Compound; System; Theory; Remark; In 3d core-level binding energy shift relative to the In average in the defect-free film [eV]
a-InGaZnO₄ obtained at a quenching rate of 3 K ps⁻¹; "In atom (neighbours O at 2.08, 2.12, 2.22 and 2.55 Å; H at 1.73 Å; nearest metal Zn at 3.09 Å; 1.73 Å from the defect) at an O vacancy holding two H (charge 0; as two H on metals; the missing O was bonded to 1 In, 1 Ga and 1 Zn; nearest metals Zn at 2.1 Å, In at 2.1 Å, Zn at 2.7 Å, Ga at 3.0 Å and Ga at 3.1 Å)"; HSE06 ΔSCF on r²SCAN geometries; "not checked against measurements; a learned potential made the glass"; 0.01